DFT results

silicon in Fd-3m, substitutional C on the Si site at the 30° Shockley partial dislocation, Burgers vector 1/6⟨112⟩, line along ⟨110⟩, glide plane (111), core structure: glide set, with its core atoms paired along the line, one defect per 15.4 Å of line / dielectric-dependent r2SCAN hybrid on r2SCAN geometries (remark: the same calculation in r2SCAN missed its lab check) / binding energy to the dislocation (positive if they attract, charge 0): 0.66 eV